{"compound": "tetragonal Au5GeZn4", "space_group": "P4/mmm", "system": "under 4 GPa pressure", "method": "PBEsol", "volume [Å³ per atom]": 15.4}